Calculated properties

RuSi (space group Pnma), on the lattice of PtSi; r²SCAN+SOC; D(E) averaged from about 0.2 eV below to about 0.2 eV above E$_F$ 0.838 states/eV per atom